DFT results

LAK on r2SCAN geometries gives an O atom (bonded to 2 Ga and 1 Zn; 3.06 Å from the defect) at an O vacancy (charge +2; the missing O was bonded to 2 Ga and 1 Zn; nearest metals Zn at 2.8 Å, Ga at 3.0 Å, Ga at 3.1 Å, Ga at 3.1 Å and Zn at 3.1 Å) in a-InGaZnO4 at a low density of 5.24 g/cm³ (remark: such values missed their lab check; a learned potential made the glass; includes a lasting rearrangement of the glass) a ¹⁷O quadrupolar coupling constant C_Q of 5.42 MHz.